Simulation summary

β-Si3N4(0001) with 6.0 OH and 6.0 NH per nm², reaction [C4H12NSi]* + Ru(tmm)(CO)3 → [C4H12NSi]Ru(tmm)(CO)2* + CO (Ru(tmm)(CO)3 = tricarbonyl(trimethylenemethane)ruthenium) at a full inhibitor layer of bis(dimethylamino)dimethylsilane (bound by SiMe2(NMe2)2 + H* → SiC4H12N* + C2H7N; 2.0 per nm²), 1.50 nm² cell, gas at 10 Pa; transition-state theory on optB88-vdW//r2SCAN+rVV10 (remark: not checked against measurements; an unconfirmed saddle; the slab has a lower form; with estimated vibrations); log10 of the net rate per site in s⁻¹, ignoring competing reactions (150 °C): -16.1; log10 of the net rate per site in s⁻¹, ignoring competing reactions (250 °C): -13.2; log10 of the net rate per site in s⁻¹, ignoring competing reactions (350 °C): -11.2
Cl-covered Si(001)-2×1, reaction PH3(g) + Cl* → PH2* + HCl(g) (exchange with a surface group; the two bonds swap partners) at a surface Ge atom next to Ge, 2.36 nm² cell; transition-state theory on RPBE//r2SCAN+rVV10 (remark: not checked against measurements); log10 of the rate of crossing the barrier in s⁻¹ (from the gas at 1 Torr, per free site, 400 °C): -9.0; log10 of the rate of crossing the barrier in s⁻¹ (from the gas at 1 Torr, per free site, 600 °C): -6.3; log10 of the rate of crossing the barrier in s⁻¹ (from the gas at 1 Torr, per free site, 800 °C): -4.6; log10 of the rate of crossing the barrier in s⁻¹ (from the gas at 1 Torr, per free site, 1000 °C): -3.4
Ti + Mo system (two neutral atoms in free space), lowest electronic state found, relative to the separate atoms; scalar-relativistic MP2 (remark: not checked against measurements); interaction energy (0.8 Å apart): 296.8 eV; interaction energy (0.9 Å apart): 170.2 eV; interaction energy (1 Å apart): 98.80 eV; interaction energy (1.1 Å apart): 56.74 eV; interaction energy (2 Å apart): -0.610 eV
a-SiO2 surface at a coverage of 4.1 OH/nm², band of the bend of OH bonded to Si (mixed with the antisymmetric Si-O stretch of OH bonded to Si; motion of the slab's own bonds; the 2nd highest in wavenumber of 4 such; one mode per cell) at the reacting site before the step O-H* + HfCl4 → O-HfCl3* + HCl, 1.5 nm² cell; r2SCAN+rVV10 (remark: not checked against measurements; one small patch, and a learned potential made the glass); infrared intensity (per cell, field normal to the surface): 20 km/mol
B substituting for Si at the metastable form of the coincidence interface of tetragonal MoSi2(110) with O-terminated α-quartz SiO2(0001), most stable site, one solute atom per 1.59 nm², matched at 9:7 surface cells, rotated by 19°, SiO2 strained by 4.4% and 4%; r²SCAN (remark: an idealized interface, with no sites tried inside the SiO2; the partner has distorted; the clean interface may be only metastable; the host has moments that may be an artifact); shortest B-O distance from the solute: 1.30 Å; Bader charge of the B solute: 0.79 e; Voronoi volume of the B solute: 15.9 Å³
Si2N2O (amorphous), reaction Si-N + HF → Si-F + H-N of one molecule with one Si-N bond, at one 1.75 Å bond picked for a low transition state, with the attacked Si bonded to 4 N, and the leaving N to 3 Si at angles of 115° and 154° to the bond; r2SCAN on r2SCAN+rVV10 geometries (remark: not checked against measurements; a learned potential made the glass); energy of the molecule beside the bond before it reacts (relative to the free gas and the empty glass): -0.23 eV
unsupported 7-cation-layer (100) slab cleaved from ferroelectric o-Hf0.5Zr0.5O2 (Pca21), polar axis c, Hf and Zr in alternate planes, bare; r2SCAN+rVV10 (remark: not checked against measurements); mean bond length in cation layer 7 (counted from the polarization's positive face): 2.051 Å
a-MoO3 with 4.1 OH/nm² (Mo native oxide model), reaction MoCl5 → MoCl4* + Cl* at a full inhibitor layer of ethanol (bound by EtOH + OH* → C2H5O* + H2O; 3.4 per nm²), less one molecule per cell,, 1.46 nm² cell, gas at 10 Pa; transition-state theory on r2SCAN+rVV10 (remark: not checked against measurements; from a constrained structure, not a true saddle; one patch of a glass that a learned potential made; the top may be a constrained point on the way into the layer; with estimated vibrations); log10 of the prefactor of the reaction from the adsorbed state in s⁻¹ (400 °C): 13.2; log10 of the rate constant of the reaction from the adsorbed state in s⁻¹ (400 °C): 5.5
the aqueous cleavage of the Si-O bond of Si(OSiH3)F2-OSiH3 (a cluster model of SiO2) by H2F3⁻, 3 further explicit waters, etchant at 1 mol/L, associative path; ωB97M-V/SMD//B3LYP-D4 (remark: this method missed its lab check); electronic energy of the reactant complex relative to the separated reactants: -50.6 kJ/mol; electronic energy of the first transition state relative to the separated reactants (Si-F forms and H transfer): -38.2 kJ/mol; electronic energy of the first intermediate relative to the separated reactants (adduct): -75.4 kJ/mol; electronic energy of the second transition state relative to the separated reactants (Si-F forms and 2 H transfers): -51.4 kJ/mol; electronic energy of the second intermediate relative to the separated reactants (adduct): -91.1 kJ/mol; electronic energy of the third transition state relative to the separated reactants (H transfer): -83.2 kJ/mol
gas-phase ion-pair formation e⁻ + Mg(iPr)Cl → Mg(iPr)⁺ + Cl⁻ + e⁻; CCSD(T)//ωB97X-D3(BJ) (remark: not checked against measurements); thermochemical threshold energy at 0 K: 7.60 eV
a shorted capacitor of tetragonal (P4mm) BaTiO3 (001) between RuO2-ended SrRuO3(001) electrodes, 17 cation planes thick, ending in BaO, cubic perovskite SrRuO3 strained to fit the film, abrupt single-domain model, with Ca in place of all the outermost cations at its top interface, at the top electrode; PBEsol on r2SCAN+rVV10 geometries (remark: the same calculation in r2SCAN+rVV10 missed its lab check; sensitive to spin; a band edge may be pinned at the Fermi level; a band edge is near the Fermi level in r2SCAN+rVV10, so carriers may spill into the film; includes any change in the interface's bonding); change in the electron barrier on polarization switching (pointing away from the electrode minus toward it): 0.64 eV
atomic Cu adsorbed on Al-terminated θ-CuAl2(001) precovered with 21.9 Cu per nm², 1.46 nm² cell; rev-vdW-DF2 (remark: the surface itself rearranges; the layer rearranges into a lower form than its reference; the layer has a lower arrangement that the search missed; the layer is metastable); shortest bond from adsorbate Cu to surface Cu: 2.43 Å; shortest bond from adsorbate Cu to surface Al: 2.54 Å
Y4C5 [Pbam, orthorhombic], r2SCAN structure, axes c < a < b; LAK + Boltzmann transport with a constant mean free path (remark: not checked against measurements); transverse orbital magnetoresistance Δρ/ρ (averaged over three axes, with field times mean free path at 100 T nm): 1.1 %; transverse orbital magnetoresistance Δρ/ρ (averaged over three axes, with field times mean free path at 1000 T nm): 28 %; longitudinal orbital magnetoresistance Δρ/ρ (averaged over three axes, with field times mean free path at 100 T nm): 0.56 %; longitudinal orbital magnetoresistance Δρ/ρ (averaged over three axes, with field times mean free path at 1000 T nm): 14 %
grain-boundary Pd in bcc Mo, S3 (111)[1-10] symmetric tilt boundary, one solute atom per 0.69 nm²; r²SCAN (remark: this method missed its lab check); segregation energy from a substitutional site in bulk Mo (negative if bound) (most stable site): -1.33 eV
Si [Fd-3m, cubic], ordered alloy with Bi substituting for 1 of 16 Si atoms, neutral Si15Bi cell of symmetry F-43m, in tension along [111], other stresses relaxed; r²SCAN; transverse strain (perpendicular to the load and to [1-10], at 15% tensile strain): -2.0 %; transverse strain (perpendicular to the load and to [1-10], at 16% tensile strain): -2.0 %; transverse strain (perpendicular to the load and to [1-10], at 17.5% tensile strain): -2.0 %; transverse strain (perpendicular to the load and to [1-10], at 20% tensile strain): -2.0 %
AlAs, lanthanum atom occupying an aluminum lattice site; HSE; zero phonon line (electron capture at charge +1): 1.70 eV; relaxation energy (electron capture at charge +1): 0.43 eV; mean phonon energy (electron capture at charge +1): 24 meV; classical barrier to nonradiative capture (electron capture at charge +1): 0.95 eV; emission peak if radiative (electron capture at charge +1): 1.27 eV; emission width at 300 K (electron capture at charge +1): 0.36 eV
N at the Se site of monolayer SnSe in its puckered, phosphorene-type phase (free-standing); HSE (remark: such sites, shapes and spins missed their lab check); net spin moment (charge -1): 0.0 μB; distance from the N atom to its nearest neighbour, Sn (charge -1): 2.09 Å; Bader charge of the N atom (charge -1): -1.60 e; net spin moment (charge -2): 1 μB; distance from the N atom to its nearest neighbour, Sn (charge -2): 2.17 Å; Bader charge of the N atom (charge -2): -1.62 e
wurtzite GaN [P63mc], Si on Ga's site next to a vacancy of N, net spin 0 μB at charge +2 and 1 μB at charge +1; DD-r2SCAN (remark: the pair isn't bound at some charges; such barriers missed their lab check, and real ones can be far lower); classical capture barrier from the configuration-coordinate curves (electron capture at charge +2): 0.11 eV; Marcus capture barrier (electron capture at charge +2): 0.11 eV; classical capture barrier from the configuration-coordinate curves (hole capture at charge +1): 1.43 eV; Marcus capture barrier (hole capture at charge +1): 1.19 eV
amorphous SiBCN with 8 at.% H (Si28B24N54C8H10 model), reaction B-N + H2O → B-OH + H-N of one molecule with one B-N bond, at one 1.44 Å bond picked for a low product, with the attacked B bonded to 2 N and 1 C, and the leaving N to 1 H and 2 B at angles of 104° and 114° to the bond; r2SCAN+rVV10 (remark: the glass is a bond-switching model; this glass's gap and easiest reactions may be those of defects); zero-point correction to the energy of the molecule beside the bond before it reacts (relative to the free gas and the empty glass): 0.11 eV; zero-point correction to the transition-state energy (relative to the free gas and the empty glass): 0.02 eV; zero-point correction to the reaction energy (from the free gas and the empty glass): 0.13 eV
decomposition of SiHF* to SiH* + F* over silicon-terminated C54 TiSi2(111) with additional preadsorbed silicon (17.6 atoms/nm²), 1.36 nm² cell; harmonic transition-state theory on RPBE//rev-vdW-DF2 (remark: the surface itself rearranges; the layer rearranges into a lower form than its reference; an adsorbed state may be short-lived; the layer has a lower arrangement that the search missed; the search may have missed a lower arrangement of the layer); log10 of the backward rate constant in s⁻¹ (300 °C, per site at unit coverages): 3.5
clean (110) facet of W, (cyclopentadienyl)tris(dimethylamido)hafnium adsorbed on a full inhibitor layer of thiophene (bound by thiophene → C4H4S*; 2.7 per nm²), 1.48 nm² cell; rev-vdW-DF2//r2SCAN+rVV10 (remark: not checked against measurements); molecular adsorption energy (negative if bound): -0.87 eV
gas-phase dissociation Ru(CO)(PMe3) → Ru(PMe3) + CO; ωB97M-V//ωB97X-D3(BJ) (remark: not checked against measurements; far from the other functionals; a ground state's spin is unsure); bond dissociation energy at 0 K: 1.86 eV
AlN (amorphous), one H2 molecule, at one cell's bottleneck, in a ring of 3 Al and 3 N atoms, centred 1.78 Å from the nearest atom of the undisturbed glass, closest contact H to Al 1.76 Å; rev-vdW-DF2 on r2SCAN+rVV10 geometries (remark: not checked against measurements; a learned potential made the glass; for the intact gas, which may also react with the glass); barrier to permeation (highest point of the easiest path through the glass, relative to the free gas): 3.87 eV; barrier to diffusion (highest point of the easiest path through the glass, relative to the lowest site): 3.69 eV
amorphous InGaZnO4 of low density (5.53 g/cm³), In atom (bonded to 6 O; 3.00 Å from the defect) at interstitial H (charge +1; as a hydroxyl; nearest metals Ga at 2.3 Å, Ga at 2.3 Å, Zn at 2.5 Å, In at 2.9 Å and In at 3.0 Å); LAK on r2SCAN geometries (remark: such values missed their lab check, which had only other elements; a learned potential made the glass; includes a lasting rearrangement of the glass; the sign means little, as η is near 1); quadrupole coupling C_Q of ¹¹⁵In: 103 MHz